DFT results

r²SCAN run on MnPt4Zn3 in I4/mmm, #139, (101) face, top layer half a plane of Zn, then Pt, Zn, Pt and Mn finished: surface energy σ = 1.91 J m-2
r2SCAN with HSE06 band edges run on LiMg2RuH7 in P6_3/mmc, #194, v_Mg (remark: further charges may be stable) finished: ε(2-/0) − E_v = 2.87 eV, E_c − ε(2-/0) = 1.67 eV
r²SCAN run on hexagonal boron nitride in P6_3/mmc, #194, migration of the Sn interstitial, 2+ charge state finished: migration barrier within the (0 0 1) plane = 0.34 eV
r2SCAN with HSE06 band edges run on Cu6Zn3As4S12 in R3, Al on Zn's site (remark: further charges may be stable) finished: ε(-/+) − E_v = 0.92 eV, E_c − ε(-/+) = 0.72 eV
r2SCAN+U+rVV10 run on cesium hexachlorotungstate(V) in C2/c, #15, (10-1) face, top layer Cl, then Cl and Cl, from the bulk band edges finished: conduction band minimum below the vacuum level = 5.43 eV
r²SCAN run on La0.75Gd1.25CuO4 in I4/mmm, #139, random alloy finished: formation energy from the elements = -2.87 eV atom⁻¹
r²SCAN run on SrBiO2Br in Cmcm, (130) surface, ending in BiO2Br over Sr finished: displacement of surface bromine atoms away from the middle of the slab = -0.02 angstrom, displacement of surface oxygen atoms away from the middle of the slab = -0.09 angstrom, displacement of surface bismuth atoms away from the middle of the slab = 0.10 angstrom
r2SCAN with HSE06 band edges run on chalcopyrite-type zinc tin phosphide, v_P finished: number of unpaired electrons in the +1 charge state = 0.00, number of unpaired electrons in the 0 charge state = 1, number of unpaired electrons in the -1 charge state = 0.00
r²SCAN run on LaGa0.25Cu0.75O3 in R-3c, #167, random alloy finished: ΔE_mix = 12.6 meV/atom, solid-solution interaction parameter W = 0.335 eV per shared site, total spin moment per atom = 0.00 Bohr magnetons per atom, mass per unit volume = 7.22 g/cm3, relative excess volume V^E/V_Vegard = 0.2 %
r²SCAN run on Sr2Au4Ge3Si in P-4m2, #115, (100) face, top layer SrAu2GeSi, then SrAu2Ge2 and, on the other side, top layer SrAu2Ge2, then SrAu2GeSi finished: average surface energy = 0.81 J m-2, average isotropic surface stress (positive = tensile) = 1.8 N/m
r²SCAN run on V3Si0.25Sn0.75 in Pm-3n, #223, random alloy finished: V/N = 14.9 Å³/atom
r²SCAN run on Zr2Fe3Ge in P63/mmc, (0001) surface, ending in Ge over Zr and, on the other side, ending in Zr over 3 Fe finished: average surface energy = 2.28 J m-2, average isotropic surface stress (positive = tensile) = 3.5 N/m
r2SCAN+rVV10 run on Bi6GeSe10 in R-3m, #166, (0001) face, top layer Se, then Bi, Se, Bi, Se, Se, Bi, Se and Ge finished: displacement of surface selenium atoms away from the middle of the slab = 0.00 angstrom
r2SCAN+rVV10 run on CuSn2As3 in Cc, #9, (010) face, top layer As, then CuSnAs finished: mean tensile surface stress (τ_11 + τ_22)/2 = 0.2 N/m
r2SCAN with HSE06 band edges run on CaSi(BO3)2 in R-3, #148, B_Si (remark: further charges may be stable) finished: zero-phonon transition energy for electron capture by the q = 0 defect = 5.80 eV, Franck-Condon shift d_FC for capture of an electron by a center of charge 0 = 0.98 eV, mean phonon energy ħω for electron capture at q = 0 = 100 meV, lower-bound estimate of the Huang–Rhys parameter S for electron trapping in charge state 0 = 9.8, classical CC-diagram barrier to nonradiative electron trapping by a defect of charge 0 = 5.93 eV, emission peak energy for radiative electron capture in charge state 0 = 4.82 eV
r²SCAN run on TiPdSi in Pnma, (001) surface, ending in Pd over Si finished: surface energy σ = 2.24 J m-2